DD-PBE0 on HSE06 geometries run on HfO2 (Pca21), Zr at the Hf position, charge -1, spin 1/2, about C1 symmetry, nucleus: O with 3 Hf at 2.03 to 2.16 Å, 3.54 Å from the atom with the most spin (remark: the electron may be partly the host's own) finished: isotropic ¹⁷O hyperfine constant A_iso = -21.7 MHz, ¹⁷O anisotropic hfi parameter (A∥ − a)/2 = -3.81 MHz, C_Q(¹⁷O) = 1.81 MHz, atomic spin population (Voronoi partitioning) = 0.055 electrons
DD-PBE0 on HSE06 geometries run on bixbyite Y2O3, Bi at the Y position, charge -3, spin 1/2, on the Y site with 6 O at a mean 2.28 Å, about C1 symmetry, nucleus: O with 3 Y at 2.20 to 2.26 Å and 1 Bi at 2.36 Å, 2.36 Å from the atom with the most spin (remark: this charge is never the stable one) finished: isotropic ¹⁷O hyperfine constant A_iso = -16.5 MHz, ¹⁷O anisotropic hfi parameter (A∥ − a)/2 = -7.84 MHz, C_Q(¹⁷O) = -2.88 MHz, atomic spin population (Voronoi partitioning) = 0.061 electrons
r²SCAN+rVV10 run on shorted HfO2-based FeCAP (Pca21 phase, (111) orientation) with Ag(111) electrodes, N = 6 cation planes, face-centred cubic Ag strained to the film, sharp interfaces, monodomain, P measured from the cubic fluorite phase, planes counted along P (remark: not checked against measurements; the electrode is strained by up to 7.0%; an electrode reconstructed) finished: cation ⟨q_Bader⟩ in cation layer 1 = 2.61 e, cation ⟨q_Bader⟩ in cation layer 2 = 2.66 e, cation ⟨q_Bader⟩ in cation layer 3 = 2.66 e, cation ⟨q_Bader⟩ in cation layer 4 = 2.66 e, cation ⟨q_Bader⟩ in cation layer 5 = 2.66 e, cation ⟨q_Bader⟩ in cation layer 6 = 2.58 e
r²SCAN with semicore states run on amorphous In-Ga-Zn oxide (In:Ga:Zn = 3:2:1), O atom (bonded to 3 In and 1 Ga at 1.96 to 2.25 Å), defect-free, quenched sample 4 (remark: such values missed their lab check; a learned potential made the glass) finished: electric quadrupole coupling constant C_Q of the O-17 nucleus = 4.04 MHz
r²SCAN+rVV10 on r²SCAN geometries run on Cu (Fm-3m), cleavage fracture on a (100) plane decorated with Mo_Cu substitutional defects, molybdenum sheet concentration 3.92/nm², equivalent to 1 in every 4 primitive planar cells, neutral supercell, split at an interlayer distance of 1.79 Å (remark: not checked against measurements) finished: change in the work of rigid separation from the pure host value, per molybdenum atom = 0.45 eV, rigid-block cohesive strength estimated at the separation of maximum traction in r2SCAN = 26.9 GPa, relative change in cohesive strength vs. the pure crystal (estimated at the r2SCAN peak-stress separation) = 6.4 %
CCSD(T)//ωB97X-D3(BJ) run on gas-phase dissociative ionization e⁻ + NiCl2(OMe2) → NiCl2⁺ + Me2O + 2 e⁻ (remark: not checked against measurements; a ground state's spin is unsure) finished: thermochemical onset at 0 K = 12.57 eV
HSE06 on r²SCAN+rVV10 geometries run on orthorhombic antipolar ZrO2 (space group No. 61, Pbca) containing calcium on 6.25% and niobium on 12.5% of its cation sites, fully relaxed, single Zr26Nb4Ca2O64 SQS (remark: not checked against measurements) finished: energy difference from the polar Pca2_1 phase, E − E(Pca2_1) = -2.3 meV per formula unit
r²SCAN ΔSCF on r²SCAN+rVV10 geometries run on bare Ru(0001), C atom (bonded to 3 H and C; one of 4 alike) of intact adsorbed Hf(OEt)4, coverage 0.63 per nm² (remark: not checked against measurements) finished: core-level C 1s binding-energy shift (relative to C bonded to 3 H and C in gaseous Hf(OEt)4, after adding the adsorbate-free surface's work function) = -0.95 eV, initial-state part of the C 1s shift (relative to C bonded to 3 H and C in gaseous Hf(OEt)4, after adding the adsorbate-free surface's work function) = 1.24 eV, final-state (screening) part of the C 1s shift (relative to C bonded to 3 H and C in gaseous Hf(OEt)4, after adding the adsorbate-free surface's work function) = -2.19 eV
HSE06 at r²SCAN's lattice run on 4H-SiC, Sc-B pair (Sc_Si–B_Si), 4H polytype, charge -1, Cs symmetry, local vibrational mode: the 3rd highest of 4, in a phonon gap (remark: its lab check passed, but had no case like this) finished: mode frequency (harmonic) = 722 cm^-1
r2SCAN meta-GGA run on amorphous-phase Ga2O3, O atom (bonded to 3 Ga; 2.46 Å from the defect) at an O vacancy holding two H (charge 0; as two H on metals; the missing O was bonded to 3 Ga; nearest metals Ga at 1.6 Å, Ga at 2.0 Å, Ga at 2.1 Å, Ga at 3.0 Å and Ga at 3.6 Å) (remark: not checked against measurements; a learned potential made the glass; with the core hole its sign may differ) finished: O 1s BE shift (initial state only) vs. mean O BE of the defect-free film = 0.05 eV, ΔE_B(O 1s, initial state) with respect to the same site in the defect-free cell = -0.17 eV
rev-vdW-DF2 run on the reaction H2O2* → 2 OH* on Mo(110) precovered with 12.5 CO per nm², 1.12 nm² cell (remark: this method missed its lab check on clean surfaces' barriers; any barrier to entering the layer is left out; no saddle was found on the path) finished: highest energy on the proposed pathway, relative to the vapour-phase reactant = -0.58 eV
RPBE//r²SCAN+rVV10 run on alpha-AlF3 (01-12) slab with one surplus AlF3 formula unit on the surface, reaction Al(NH2)3* → Al(NH2)3(g) at the added Al atom (originally bonded to 5 F), surface unit cell of 1.92 nm² (remark: not checked against measurements) finished: desorption energy of the volatile etch product = 3.22 eV
transition-state theory on r²SCAN+rVV10 run on (101)-oriented alpha-cristobalite SiO2 with a silanol number of 4.9 OH/nm2 (all single silanols), reaction O-H* + Pd(acac)2 → O-Pd(acac)* + Hacac (first ligand exchange), 1.63 nm² surface cell (remark: this method missed its lab check on barriers; the products lie above the transition state) finished: log10 of the first-order rate constant in s⁻¹ for barrier crossing from the adsorbed state at 100 °C = -2.0, log10 of the first-order rate constant in s⁻¹ for barrier crossing from the adsorbed state at 200 °C = 1.1, log10 of the first-order rate constant in s⁻¹ for barrier crossing from the adsorbed state at 300 °C = 3.0, log10 of the first-order rate constant in s⁻¹ for barrier crossing from the adsorbed state at 400 °C = 4.4
PBEsol on r²SCAN geometries run on Be on Ta's site in amorphous Ta50N32O18, mean over sites (remark: not checked against measurements; a learned potential made the glass; some hops end in hardly any well; some hops don't start from their lowest state; sites were chosen for an easy hop of the host's atom) finished: jump barrier into an adjacent tantalum vacancy = 0.67 eV
r²SCAN+rVV10 run on unpassivated silicon (100) in the p(2×2) tilted-dimer structure, surface Si atom (bonded to 3 Si, and to Mo of the adsorbate; 0.4 Å below the adsorbate-free surface's top heavy atom) beside reacted MoO2Cl2 (split into ClMoO2 (on Si) and Cl (on Si)), adsorption density 0.85 nm⁻² (remark: other products may be lower) finished: shortest Si-Si bond distance = 2.32 angstrom, d_max(Si–Si) = 2.39 angstrom, substrate–adsorbate bond distance d(Si–Mo) = 2.46 angstrom
r²SCAN ΔSCF on r²SCAN+rVV10 geometries run on bare (10-10) facet of hexagonal wurtzite ZnO, Mo atom (bonded to 6 F, and to O of the surface) of intact adsorbed MoF6, adsorption density 0.75 nm⁻² (remark: its lab check passed, but had no case like this; its calibration, in a metal, may not carry over; at best metastable, as a reacted form is lower; a bond of the surface opens; less sure, as electrons probably drifted into a level that the hole pulls down; functionals disagree widely; less sure for a transition metal in a compound) finished: Mo 3d5/2 core-level binding energy (CLBE, from the surface's pre-adsorption vacuum level, aligned to one measured peak) = 239.05 eV
CCSD(T)//ωB97X-D3(BJ) run on gas-phase ion-pair formation e⁻ + Ta(NtBu)(NH2) → Ta(NH2)⁻ + NtBu⁺ (rearranged) + e⁻ (remark: not checked against measurements; spin-contaminated) finished: thermochemical onset at 0 K = 11.96 eV
HSE06 hybrid DFT run on O vacancy with added H near the amorphous La2O3/amorphous SiO2 interface, in the amorphous La2O3, 3.1 Å away from interface 1 (remark: one site in one model; a lower structure may be missing; the passivant doesn't stay bonded at the defect; includes a wider rearrangement of the stack; not checked against measurements) finished: E_b(H) at E_F = E_V of a-La2O3 (vs. free H atom, E_b > 0 means bound) = 5.72 eV, binding energy with respect to atomic H (positive = exothermic binding) at E_F = E_V + E_g/2 of amorphous La2O3 = 3.36 eV
r²SCAN ΔSCF on HSE06 geometries run on a-Al2O3-coated a-SiO2, O atom (bonded to 3 Al at 1.74 to 1.91 Å; 3.6 Å from the defect's centre; 1.5 Å into the amorphous Al2O3 from the interface) at an O vacancy with added 2 F (charge 0; 0.2 Å into the amorphous Al2O3 from the interface) in a stack (remark: atoms' shifts narrowly missed their lab check; one small model of the interface) finished: core-level shift (CLS) of O 1s from its mean binding energy inside the pristine (defect-free) amorphous Al2O3 = -0.48 eV
r2SCAN meta-GGA run on dangling bond of N3≡Si• type near the Si3N4 interface with both polar faces of Al0.25Ga0.75N, 5.1 Å into the amorphous Si3N4 from interface 2, the N face, (000-1), of Al0.25Ga0.75N against Si3N4, total charge 0, reaction: among the atoms of Si-H + NH3, a step that breaks Si-H, Si-H and N-H and forms Si-H, Si-H and H-N (remark: one path at one site in one model; not checked against measurements) finished: E_FS − E_IS = 0.00 eV
rev-vdW-DF2 run on 1T-PtSe2-monolayer-supported Pt5 cluster, most stable configuration found, no reaction with the surface (remark: the same calculation in r2SCAN+rVV10 missed its lab check; rests on an intact structure that is metastable against reacting with the surface) finished: per-atom dissociation energy of the supported cluster into isolated adatoms = 0.93 eV, binding energy of one atom to the rest of the adsorbed cluster, relative to an isolated adatom (positive if bound) = 1.43 eV, E_form per atom (vs. bulk metal) = 1.76 eV, ΔE of fission into supported clusters of size 3 and 2 = 2.33 eV
DD-RSH-CAM run on cubic BAs (F-43m), Nb at the B position (remark: a charge may not be stable) finished: q_min (lowest stable charge state) = -2 e
r2SCAN meta-GGA run on In-Ga-Zn oxide (amorphous, 2:3:1 metal atomic ratio), O atom (bonded to 1 In and 2 Ga; to 2 In and 1 Ga without the defect; 2.90 Å from the defect) at an O vacancy holding one H (charge -1; as H on metal; the missing O was bonded to 3 In; nearest metals In at 1.8 Å, In at 2.3 Å, In at 2.5 Å, Zn at 2.9 Å and Ga at 3.0 Å) (remark: not checked against measurements; a learned potential made the glass; metals trap two of the electrons, and in HSE06 such forms are almost never as stable as charge +1; without the cell's charged background, about 0.2 eV higher per unit of positive charge; with the core hole its sign may differ) finished: O 1s BE shift (initial state only) vs. mean O BE of the defect-free film = -0.02 eV, ΔE_B(O 1s, initial state) with respect to the same site in the defect-free cell = 0.34 eV
PBEsol with a finer k-mesh on r²SCAN+rVV10 geometries run on shorted Hf0.5Zr0.5O2-based FeCAP (Pca21 phase, (111) orientation) with Rh(111) electrodes, 6 cation planes thick, ordered alloy, fcc Rh strained to fit the film, abrupt single-domain model, polarization counted from cubic fluorite, with 1 O added for each outermost cation at its top interface, polarized away from the top interface (remark: not checked against measurements; includes any change in the interface's reconstruction) finished: energy relative to the stoichiometric interface (O2 reference at 0 K, uncorrected) = -1.48 eV per O added
HSE06 hybrid DFT run on zinc-blende ZnS, S on the Zn site, most stable configuration of each charge state (remark: not checked against measurements) finished: formation energy change ΔE_form at the VBM for defect charge -1 and a -1.5% hydrostatic change in cell volume = 78 meV, formation energy change ΔE_form at the VBM for defect charge -1 and a +1.5% hydrostatic change in cell volume = -83 meV, formation energy shift for q = -1 at E_F = E_V under -2% in-plane biaxial strain on (001), energetically preferred orientation = -8 meV, formation energy shift for q = -1 at E_F = E_V under +2% in-plane biaxial strain on (001), energetically preferred orientation = -226 meV, change in defect formation energy at -1% strain under uniaxial stress along [110] for charge state -1, most favorable orientation, Fermi level at the VBM = -38 meV, change in defect formation energy at +1% strain under uniaxial stress along [110] for charge state -1, most favorable orientation, Fermi level at the VBM = -77 meV
r²SCAN on r²SCAN+rVV10 geometries run on vitreous Zr2Al2O7, one Ne atom, at one cell's bottleneck, in a ring of 3 Al, 2 Zr and 5 O atoms, centred 1.2 Å from the nearest atom of the undisturbed glass, closest contact Ne to O 2.11 Å (remark: not checked against measurements; a learned potential made the glass; bonds of the glass change; counted from a lower form of the glass) finished: overall permeation barrier along the optimal minimum-energy path (MEP) through the glass, referenced to the isolated gas species = 2.98 eV, overall diffusion barrier along the optimal minimum-energy path (MEP) through the glass, referenced to the lowest-energy site = 2.58 eV
DLPNO-CCSD(T)/CBS//B3LYP-D4 plus ωB97M-V/SMD solvation run on solution reaction H2O + Zr(OH)3(OZrF2(OH)) → ZrF2(OH)2 + Zr(OH)4 (solvent: water), 1 M undissociated species in pure water, implicit solvent only (remark: checked against only a few measurements) finished: ΔG_rxn at 25 °C = 12.6 kJ mol⁻¹
HSE06 hybrid DFT run on bixbyite In2O3, Mg-Hf pair (Mg_In–Hf_In), most stable configuration of each charge state (remark: not checked against measurements) finished: relaxation volume ΔV_rel of the +1 charge state, Fermi energy at the valence band edge = -4.4 Å³, relaxation volume ΔV_rel of the +1 charge state, Fermi energy at the conduction band edge = 1.5 Å³
rev-vdW-DF2 run on the reaction Pt(MeCp)* + O* → Pt* + cyclo[C(CH3)(O)CHCHCHCH]* on Pt(111) (remark: this method puts whole depositions too far uphill) finished: energy of reaction with all species adsorbed separately = 0.33 eV
HSE06 hybrid DFT run on LuAlSi (Cmcm) (remark: not checked against measurements) finished: ballistic conductance per unit area across the (111) plane = 0.455 ×10¹⁵ S/m², ⟨G/A⟩ in the ballistic limit, averaged over all plane normals = 0.402 ×10¹⁵ S/m²
r²SCAN+rVV10 with HSE06 band edges + a hydrogenic model with r²SCAN's band mass run on wurtzite CdSe, interstitial K atom (remark: a lower state may be missing; spin-orbit coupling matters here, and is left out) finished: trap level E_t − E_v (1+/0) = 1.57 eV, trap depth E_c − E_t (1+/0) = 0.02 eV
harmonic transition-state theory on rev-vdW-DF2 run on reaction Al(CH3)2(Cp)* → Al(CH3)2* + (Cp)* on Al/Cu-terminated η2-CuAl(001) (axes b < c < a) (remark: this method missed its lab check on barriers) finished: log10 k_fwd (s⁻¹) at 200 °C = 10.9, log10 k_fwd (s⁻¹) at 300 °C = 11.0, log10 k_fwd (s⁻¹) at 400 °C = 11.0, log10 of the backward rate constant in site⁻¹ s⁻¹ at 300 °C and unit coverages = 8.4, log10 of the reaction probability per gas-surface collision at 300 °C = 0.0